First-principles data

r2SCAN run on RuNi4Ga5 (P4/mmm) finished: volume = 12.3 Å³ per atom
optPBE-vdW run on Y₃Al (111) surface (Pm-3m, No. 221), 10.9 Å thin film finished: density of states within about 0.2 eV of the Fermi level = 1.437 states/eV per atom
r2SCAN run on stannite-type Cu₂CdSnSe₄, Pd-on-Cu substitution, 1/8 substitution finished: lattice constant a = 5.844 Å, lattice constant c = 11.59 Å, mean distance from the doped site to its 4 nearest neighbours = 2.501 Å, change in volume per atom = 0.771 %
HISS run on TlCrOsO₆ (11-20) surface (P312, No. 149), 10.2 Å thin film finished: theoretical band gap = 0.71 eV
AM05 run on Ruddlesden–Popper Sr₃Ti₂O₇, Sb-on-Ti substitution, 1/8 substitution (remark: doubtful) finished: net spin moment of the cell = 0.001 μB, largest spin moment on one atom = 0.001 μB
GFN1-xTB (tight binding) run on NbMo3S4Se4 (P-6m2) (remark: doubtful: it relaxed to a cell whose proportions differ from the given one's by over 8%) finished: bulk modulus = 50 GPa
SevenNet-0 (machine-learned potential) run on Pt₂PdTe₆ (P-31m, No. 162) finished: lowest optical phonon at the zone centre (negative if imaginary) = 26.35 cm⁻¹
HSE06 run on Cu3Ge (P63/mmc) finished: density of states within about 0.4 eV of the Fermi level = 0.217 states/eV per atom
MACE-MPA-0 (machine-learned potential) run on Ti2Te3 (R-3), neutral Te-on-Ti antisite (7-fold site), 30-atom cell, Te-rich finished: formation energy = 1.23 eV
MACE-MPA-0 (machine-learned potential) run on MnRuCoSn (110) surface (F-43m, No. 216), 6.4 Å thin film finished: surface energy = 1.55 J/m²
LDA run on orthorhombic RuB₂, Ga-on-B substitution, x_Ga = 25% finished: density of states within about 0.4 eV of the Fermi level = 0.308 states/eV per atom
r2SCAN run on Pd₆Ge₂As (10-10) surface (P-62m, No. 189), 5.9 Å thin film finished: surface energy = 1.42 J/m²